Calculated properties

gaseous Cu(nacnac)(C2H4), nacnac: N,N'-dimethyl-2,4-pentanediiminato
functional: PBE0-D3(BJ)
electric dipole moment: 0.20 D
energy of the highest occupied molecular orbital: -5.12 eV
theoretical HOMO-LUMO energy gap: 4.92 eV
zero-point vibrational correction: 651.9 kJ/mol
S° at T = 298 K: 491 J/(mol K)
calculated harmonic wavenumber of the strongest IR absorption band: 1544 cm^-1

gaseous SiPhF2, name: difluoro(phenyl)silicon
functional: ωB97M-V without VV10//ωB97X-D3(BJ)
μ: 2.72 D

gaseous RhCl(PF3)2
functional: PBE0-D3(BJ)
electric dipole moment: 2.61 D
energy of the highest occupied molecular orbital: -7.64 eV
theoretical HOMO-LUMO energy gap: 4.22 eV
zero-point vibrational correction: 61.2 kJ/mol
S° at T = 298 K: 476 J/(mol K)
calculated harmonic wavenumber of the strongest IR absorption band: 950 cm^-1

gaseous WH6
functional: PBE0-D3(BJ)
electric dipole moment: 1.74 D
energy of the highest occupied molecular orbital: -8.52 eV
theoretical HOMO-LUMO energy gap: 6.14 eV
zero-point vibrational correction: 120.7 kJ/mol
S° at T = 298 K: 251 J/(mol K)
calculated harmonic wavenumber of the strongest IR absorption band: 1996 cm^-1

gaseous Mo(N(CH3)2)3(SiH3)
functional: ωB97X-D3(BJ)
remark: a ground state's spin is unsure
dipole moment μ: 3.57 D

isolated system of one neutral palladium atom and one neutral cesium atom, lowest state identified, negative values mean the cesium end is negative
functional: scalar-relativistic r2SCAN
dipole moment function μ(R) at R = 0.35 Å: -1.41 D
dipole moment function μ(R) at R = 0.4 Å: -1.35 D
dipole moment function μ(R) at R = 0.45 Å: -0.34 D
dipole moment function μ(R) at R = 0.5 Å: 0.96 D
dipole moment function μ(R) at R = 0.6 Å: -1.49 D
dipole moment function μ(R) at R = 0.7 Å: 2.54 D

gaseous InCl(OiPr)2
functional: PBE0-D3(BJ)
electric dipole moment: 2.37 D
energy of the highest occupied molecular orbital: -7.77 eV
theoretical HOMO-LUMO energy gap: 5.88 eV
zero-point vibrational correction: 516.0 kJ/mol
S° at T = 298 K: 503 J/(mol K)
calculated harmonic wavenumber of the strongest IR absorption band: 999 cm^-1

gaseous GaEt3(PH3)
functional: PBE0-D3(BJ)
electric dipole moment: 2.53 D
energy of the highest occupied molecular orbital: -6.47 eV
theoretical HOMO-LUMO energy gap: 5.95 eV
zero-point vibrational correction: 577.1 kJ/mol
S° at T = 298 K: 518 J/(mol K)
calculated harmonic wavenumber of the strongest IR absorption band: 3018 cm^-1

gaseous LaCl2(OMe), name: dichloro(methoxo)lanthanum
functional: ωB97M-V without VV10//ωB97X-D3(BJ)
μ: 4.14 D

gaseous ZrEt4
functional: PBE0-D3(BJ)
electric dipole moment: 0.13 D
energy of the highest occupied molecular orbital: -6.70 eV
theoretical HOMO-LUMO energy gap: 5.97 eV
zero-point vibrational correction: 660.4 kJ/mol
S° at T = 298 K: 563 J/(mol K)
calculated harmonic wavenumber of the strongest IR absorption band: 3072 cm^-1

gaseous Ga(CH3)3
functional: ωB97X-D3(BJ)
dipole moment μ: 0.00 D

gaseous [GaMeCl2]2
functional: PBE0-D3(BJ)
electric dipole moment: 1.02 D
energy of the highest occupied molecular orbital: -8.68 eV
theoretical HOMO-LUMO energy gap: 7.71 eV
zero-point vibrational correction: 206.4 kJ/mol
S° at T = 298 K: 514 J/(mol K)
calculated harmonic wavenumber of the strongest IR absorption band: 263 cm^-1

gaseous InH2(AsH3), name: (arsine)dihydridoindium
functional: ωB97M-V without VV10//ωB97X-D3(BJ)
μ: 3.15 D

isolated system of one neutral sodium atom and one neutral iridium atom, lowest state identified, negative values mean the iridium end is negative
functional: scalar-relativistic r2SCAN
dipole moment function μ(R) at R = 0.25 Å: 2.44 D
dipole moment function μ(R) at R = 0.3 Å: 1.45 D
dipole moment function μ(R) at R = 0.35 Å: 1.20 D
dipole moment function μ(R) at R = 0.4 Å: 0.35 D
dipole moment function μ(R) at R = 0.45 Å: -0.85 D
dipole moment function μ(R) at R = 0.5 Å: 0.33 D

gaseous Co(CO)(NO)(SMe2), name: carbonyl(dimethyl sulfide)(nitrosyl)cobalt
functional: ωB97M-V without VV10//ωB97X-D3(BJ)
remark: spin-contaminated
μ: 5.77 D

gaseous HfCl2(NEtMe), name: dichloro(ethylmethylamido)hafnium
functional: ωB97M-V without VV10//ωB97X-D3(BJ)
μ: 3.47 D

isolated system of one neutral carbon atom and one neutral sulfur atom, lowest state identified, negative values mean the sulfur end is negative
functional: scalar-relativistic r2SCAN
remark: the basis may hold a barely bound electron too tightly
dipole moment function μ(R) at R = 0.15 Å: -3.06 D

gaseous ZnCl(OEt), name: chloro(ethoxo)zinc
functional: ωB97M-V without VV10//ωB97X-D3(BJ)
μ: 1.98 D

gaseous AlH2Me, name: dihydrido(methyl)aluminium
functional: ωB97M-V without VV10//ωB97X-D3(BJ)
μ: 0.72 D

isolated system of one neutral aluminum atom and one neutral technetium atom, lowest state identified, negative values mean the technetium end is negative
functional: scalar-relativistic r2SCAN
dipole moment function μ(R) at R = 1.1 Å: 0.88 D
dipole moment function μ(R) at R = 1.2 Å: 2.58 D
dipole moment function μ(R) at R = 1.3 Å: 2.09 D
dipole moment function μ(R) at R = 1.4 Å: 1.63 D
dipole moment function μ(R) at R = 1.5 Å: -0.23 D
dipole moment function μ(R) at R = 1.6 Å: 0.01 D

an isolated pair of neutral C and Bi atoms, lowest electronic state found, positive if the Bi end is positive
functional: scalar-relativistic r2SCAN
dipole moment function μ(R) at R = 1.8 Å: 2.33 D
dipole moment function μ(R) at R = 2 Å: 2.35 D

gaseous Zr(GeH3)Cl3, name: trichloro(germyl)zirconium
functional: ωB97M-V without VV10//ωB97X-D3(BJ)
μ: 0.70 D

an isolated pair of neutral Cd and W atoms, lowest electronic state found, positive if the W end is positive
functional: scalar-relativistic r2SCAN
dipole moment function μ(R) at R = 0.4 Å: -0.45 D
dipole moment function μ(R) at R = 0.45 Å: 1.62 D
dipole moment function μ(R) at R = 0.5 Å: 2.63 D
dipole moment function μ(R) at R = 0.6 Å: -0.96 D
dipole moment function μ(R) at R = 0.7 Å: 3.72 D
dipole moment function μ(R) at R = 0.8 Å: 3.36 D

gaseous SiH2(CO)
functional: PBE0-D3(BJ)
electric dipole moment: 0.47 D
energy of the highest occupied molecular orbital: -6.84 eV
theoretical HOMO-LUMO energy gap: 5.01 eV
zero-point vibrational correction: 58.1 kJ/mol
S° at T = 298 K: 271 J/(mol K)
calculated harmonic wavenumber of the strongest IR absorption band: 2153 cm^-1